WTl2O4 (01-1) (P-1, no. 2); r2SCAN+rVV10; surface energy per unit area: 0.32 J m⁻²
Mg2InAl3Te4Se4 (P2), (100) surface; r2SCAN+rVV10; surface energy per unit area: 0.66 J m⁻²
V2Ga5 (P4/mbm), (210) surface; r2SCAN meta-GGA; surface energy per unit area: 1.43 J m⁻²
Sn7Al5Ti18N9 (100) (Amm2, no. 38); r2SCAN meta-GGA; surface energy per unit area: 0.50 J m⁻²
Be8OsV3 (11-20) (P3m1, no. 156); r2SCAN meta-GGA; surface energy per unit area: 3.26 J m⁻²
La2O7C2 (100) (P4_2/m, no. 84); r2SCAN+rVV10; surface energy per unit area: 0.26 J m⁻²
AgTa3 (001) (C2/m, no. 12); r2SCAN meta-GGA; surface energy per unit area: 1.10 J m⁻²
C14 Ru2Y (10-10); r2SCAN meta-GGA; surface energy per unit area: 1.96 J m⁻²
Tl3CdCl5 (C2/m), (20-3) surface; r2SCAN+rVV10; surface energy per unit area: 0.23 J m⁻²
Sn3Zn2CdN6 (230) (Pc, no. 7); r2SCAN+rVV10; surface energy per unit area: 1.72 J m⁻²
Ca24Mg7PtO32 (C2/m), (010) surface; r2SCAN meta-GGA; surface energy per unit area: 0.79 J m⁻²
Bi2NiTb5 (100) (Pnma, no. 62); r2SCAN meta-GGA; surface energy per unit area: 0.96 J m⁻²
Al2Be3CdHg2Cu2Te10 (111) (C2, no. 5); r2SCAN+rVV10; surface energy per unit area: 0.52 J m⁻²
HfSi2O6 (C2/c), (110) surface; r2SCAN meta-GGA; surface energy per unit area: 1.02 J m⁻²
Zr2BaGeO (001) (P4/nmm, no. 129); r2SCAN meta-GGA; surface energy per unit area: 0.15 J m⁻²
hexagonal ReB2 (P63/mmc), (10-11) surface; r2SCAN meta-GGA; surface energy per unit area: 3.93 J m⁻²
NiHN3O9 (100) (Pc, no. 7); r2SCAN+U+rVV10; surface energy per unit area: 0.08 J m⁻²
Sn4In7Zn4MoSb16 (112) (P-4, no. 81); r2SCAN+rVV10; surface energy per unit area: 0.62 J m⁻²
Lu7TlGe4O20 (101) (Pc, no. 7); r2SCAN meta-GGA; surface energy per unit area: 1.23 J m⁻²
Mo3MgN4 (30-31) (P6_3mc, no. 186); GGA-PBEsol; surface energy per unit area: 2.26 J m⁻²
NiV3O6 (R-3), (10-14) surface; r2SCAN meta-GGA; surface energy per unit area: 1.27 J m⁻²
Nb2SrSe4 (001) (P2_12_12_1, no. 19); r2SCAN+rVV10; surface energy per unit area: 0.88 J m⁻²
OsIr2 (I4/mmm), (105) surface; r2SCAN+rVV10; surface energy per unit area: 3.51 J m⁻²
FeGeSi30 (10-1) (P1, no. 1), no spin; r2SCAN meta-GGA (remark: perhaps lowered by a distortion); surface energy per unit area: 1.43 J m⁻²